compound  symmetry  system  theory  remark  result
the reaction Al(C2H5)(CH3)* → Al(CH3)* + C2H5* on Al-terminated Al3Ta(110)  -  -  rev-vdW-DF2  this method missed its lab check; the top lies below the separated reactants or products  activation barrier from the adsorbed reactant 0.08 eV
tetragonal (P42/nmc) phase of Hf0.5Zr0.5O2 doped with Sr on 3.12% of cation sites, with 1.56% of the O sites vacant for charge compensation  -  0% biaxial strain relative to the polar phase's (111) plane, lowest-energy orientation for this phase, one Zr16Hf15SrO63 SQS cell  r2SCAN+rVV10  -  effective coordination number of Sr 7.3; mean bond length of Sr 2.470 Å; effective coordination number of Hf 6.5; mean bond length of Hf 2.131 Å; effective coordination number of Zr 6.6; mean bond length of Zr 2.149 Å
bare Pt(111)  -  one impact of a neutral 14.3 eV Xe atom, incident at 45° from the normal, on a line that passes 0.88 Å from Pt at the top and 1.29 Å from Pt at the top, slab at 0 K, depths below the host's highest atom, negative above it  r2SCAN molecular dynamics  one trajectory, not a mean  distance from the projectile to its nearest atom (at 88.2 fs) 1.96 Å; distance from the projectile to its nearest atom (at 96.3 fs) 2.10 Å; distance from the projectile to its nearest atom (at 142.2 fs) 3.02 Å; distance from the projectile to its nearest atom (at 185.2 fs) 3.38 Å; distance from the projectile to its nearest atom (at 206.6 fs) 3.73 Å; distance from the projectile to its nearest atom (at 249.8 fs) 4.67 Å
N-doped 180° (010) domain wall (N on the O site) in the polar orthorhombic Pca2_1 phase of HfO2  -  tetragonal mode in phase across the wall, in-register polar layers, -1 charge state, defect position (0.25, 0.75, 0.25) in nonpolar parent cell units, O site of coordination number 3, one defect every 106 Å² of wall, non-crossing wall motion (O within its cation tetrahedron)  LDA on r2SCAN+rVV10 geometries  not checked against measurements; uncorrected for its images' field, which can attract the wall  barrier for the wall to step through the defect (easier direction) 0.102 eV; barrier for the wall to step through the defect (harder direction) 0.104 eV; highest overall climb for the wall to pass the defect (easier direction) 0.525 eV; highest overall climb for the wall to pass the defect (harder direction) 0.528 eV
a-SiO2 with OH:Si = 1:6 (Si36O75H6 cell)  -  one HF molecule, single-cell bottleneck in a ring containing 9 silicon and 9 oxygen atoms, center-to-nearest-atom distance 2.17 Å in the pristine glass, closest approach 1.73 Å between H and O  PBE0-D3(BJ) on r2SCAN+rVV10 geometries  not checked against measurements; the glass is a bond-switching model  barrier to permeation (highest point of the easiest path through the glass, relative to the free gas) -0.05 eV; barrier to diffusion (highest point of the easiest path through the glass, relative to the lowest site) 0.56 eV
Co substituting for Sc at the Σ5 (210)[001] symmetric tilt grain boundary in L12 Al3Sc  -  0.89 solute atoms per nm²  LAK + Landauer transport  the same calculation in r2SCAN missed its lab check on pure metals' clean boundaries; may not be converged  specific resistance added to the clean boundary's 0.5 fΩ m²; specific resistance 2.06 fΩ m²; mean electron reflection probability 54.2 %; Landauer conductance per area 0.2633 ×10¹⁵ S/m²
gas-phase formation of TaClF4 and HF from TaF5 and HCl by protonolysis  -  -  transition-state theory with Eckart tunneling on r2SCAN-D4//ωB97X-D3(BJ)  the same calculation in ωB97M-V missed its lab check on rates  log10 of the rate constant in cm³ molecule⁻¹ s⁻¹ (100 °C, high-pressure limit) -14.6; log10 of the rate constant in cm³ molecule⁻¹ s⁻¹ (200 °C, high-pressure limit) -14.2; log10 of the rate constant in cm³ molecule⁻¹ s⁻¹ (300 °C, high-pressure limit) -13.9; log10 of the rate constant in cm³ molecule⁻¹ s⁻¹ (400 °C, high-pressure limit) -13.7
hydroxylated α-Al2O3(0001), with 15.3 bridging OH per nm²  -  Cl atom (bonded to Zn; accepting an H bond from O; one of 2 alike) of intact adsorbed ZnCl2, coverage 0.73 per nm²  PBEsol ΔSCF on r2SCAN+rVV10 geometries  not checked against measurements  core-level Cl 2p3/2 binding-energy shift (relative to Cl bonded to Zn in gaseous ZnCl2) -3.61 eV
amorphous HfO2 with 6.7 OH per nm²  -  reaction [C5H7O2]* + Hf(NEtMe)4 → NEtMe* + [C5H7O2]Hf(NEtMe)3* (Hf(NEtMe)4 = tetrakis(ethylmethylamido)hafnium) at a full inhibitor layer of acetylacetone (enol) (bound by Hacac + OH* → C5H7O2* + H2O; 3.3 per nm²), less one molecule per cell,, 1.19 nm² cell  r2SCAN+rVV10  not checked against measurements; one patch of a glass that a learned potential made; other bonds change too  reaction energy (from the separated reactants to the adsorbed products) 0.04 eV
adsorbate-free cubic-phase TaN(100) with structural distortion  -  surface Ta atom (bonded to 5 N, and to N of the adsorbate; 0.6 Å below the adsorbate-free surface's top heavy atom) beside intact adsorbed SiMe3(NHSiMe3), surface coverage 0.65 nm⁻²  RPBE ΔSCF on r2SCAN+rVV10 geometries  its lab check passed, but had no case like this; the thin slab distorts; the surface is metastable, as it has a lower form; the slab is probably too thin, so it may be 0.4 eV off; its calibration, in a metal, may not carry over; at best metastable, as a reacted form is lower  core-level Ta 4f7/2 binding energy (from the Fermi level, calibrated to one measured line) 23.90 eV
gas-phase dissociation EtCHO → CH2CHO + CH3  -  parent molecule: propanal  ωB97M-V//ωB97X-D3(BJ)  not checked against measurements  bond dissociation energy at 0 K 3.54 eV
antiparallel bilayer SnSe2 with AbC AcB stacking  -  out-of-plane pressure of 8 GPa, stacking labeled bottom to top, anions in uppercase  HSE06-D3(BJ) on r2SCAN+rVV10 geometries  not checked against measurements  electrostatic potential step (vacuum above minus below) 85.3 mV
Ti_Si in tetragonal MoSi2(110) (Mo/Si termination, site depth 4.5 Å)  -  -  rev-vdW-DF2  this method missed its lab check on pure metals  substitution energy (Ti taken from solid Ti, Si returned to solid Si) 0.81 eV
gaseous Ba(OH)2  -  name: dihydroxobarium  PBE0-D3(BJ)//ωB97X-D3(BJ)  not checked against measurements  vertical ionization energy 8.69 eV; adiabatic ionization energy 7.92 eV; vertical electron affinity 0.31 eV; adiabatic electron affinity 0.37 eV; anion vertical detachment energy 0.41 eV
Cl-covered Si(001)-2×1, strained by +3.0% in its plane  -  reaction SiH4(g) + Cl* → H* + SiH3Cl(g) (exchange with a surface group; the two bonds swap partners) at a surface Si atom, 2.51 nm² cell  transition-state theory on HSE06-D3(BJ)//r2SCAN+rVV10  not checked against measurements  log10 of the rate of crossing the barrier in s⁻¹ (from the gas at 1 Torr, per free site, 400 °C) -7.0; log10 of the rate of crossing the barrier in s⁻¹ (from the gas at 1 Torr, per free site, 600 °C) -4.6; log10 of the rate of crossing the barrier in s⁻¹ (from the gas at 1 Torr, per free site, 800 °C) -3.1; log10 of the rate of crossing the barrier in s⁻¹ (from the gas at 1 Torr, per free site, 1000 °C) -2.0
Ni(CH3CH(CH3)NC(CH3)NC(CH3)CH3)(iPr-amd) adsorbed on Al/Ni-terminated NiAl(110)  -  iPr-amd: N,N'-diisopropylacetamidinate  RPBE//rev-vdW-DF2  the same calculation in rev-vdW-DF2 missed its lab check; some starts fell apart, so it may be short-lived  formation energy (against Ni(s), CH4(g), NH3(g) and H2(g)) 19.80 eV
carbon incorporated interstitially at the boundary between (131) twins in the C54 phase of TiSi2  -  2.74 solutes/nm², a < b < c setting  r2SCAN + Landauer transport  this method missed its lab check on pure metals' clean boundaries; may not be converged  specific resistance added to the clean boundary's -0.34 fΩ m²; specific resistance 1.60 fΩ m²; mean electron reflection probability 50.0 %; Landauer conductance per area 0.3118 ×10¹⁵ S/m²
amorphous InGaZnO_x (In/Ga/Zn molar ratio 5/1/6)  -  O atom (neighbours Zn at 2.00 Å (which has 4 O), In at 2.11 Å (5 O), In at 2.17 Å (5 O), In at 2.26 Å (4 O); 2.55 Å from the defect) at an O vacancy holding one H (charge 0; as H on metal; the missing O was bonded to 2 In and 2 Zn; nearest metals In at 1.8 Å, In at 2.0 Å, In at 2.5 Å, Zn at 2.5 Å and Zn at 2.8 Å)  LAK on r2SCAN geometries  not checked against measurements; a learned potential made the glass; it may ionize in a larger cell; this form is never the stable one in HSE06  isotropic ¹⁷O hyperfine coupling -42.3 MHz; principal ¹⁷O hyperfine value (smallest in size) -34.0 MHz; principal ¹⁷O hyperfine value (middle in size) -34.1 MHz; principal ¹⁷O hyperfine value (largest in size) -58.8 MHz
hydroxylated β-Ga2O3(010) surface (5.8 terminal OH nm⁻², 5.8 bridging OH nm⁻²) after substitution of Cl for 11.6 OH nm⁻²  -  cell area 1.37 nm²  r2SCAN+rVV10  a rebuilt layer, which a real surface needn't reach  highest occupied level of the slab's upper half (relative to vacuum) -8.03 eV; lowest unoccupied level of the slab's upper half (relative to vacuum) -4.94 eV
isolated W adatom on Ru(0001)  -  no reaction with the surface  GGA-PBEsol  the same calculation in r2SCAN+rVV10 missed its lab check  binding energy against the free atom (positive if bound) 7.65 eV
crystalline ZnF2  P42/mnm  etch reaction ZnF2(s) + Hacac(g) → ZnF(acac)(g) + HF(g)  ωB97M-V//r2SCAN+rVV10  only r2SCAN+rVV10 has a lab check's verdict  overall reaction energy per atom removed 2.14 eV
gaseous InF(dmp)  -  name: (3-dimethylaminopropyl)fluoroindium  ωB97M-V//ωB97X-D3(BJ)  not checked against measurements  adiabatic electron affinity 1.47 eV
CH3C(C)CH2* → CH3C(C)CH* + H* on W(110)  -  -  r2SCAN+rVV10//rev-vdW-DF2  the same calculation in rev-vdW-DF2 missed its lab check  activation barrier from the adsorbed reactant 0.40 eV
a-Ta2O5 with an OH site density of 4.7 sites/nm²  -  reaction Ru(tmm)(CO)3 → Ru(tmm)(CO)2* + CO (Ru(tmm)(CO)3 = tricarbonyl(trimethylenemethane)ruthenium) at a full inhibitor layer of acetic acid (bound by AcOH + OH* → C2H3O2* + H2O; 3.9 per nm²), supercell area of 1.27 nm²  rev-vdW-DF2//r2SCAN+rVV10  not checked against measurements; one patch of a glass that a learned potential made; the reference layer relaxed to a lower form; the slab has a lower form  reaction energy (from the separated reactants to the adsorbed products) 0.71 eV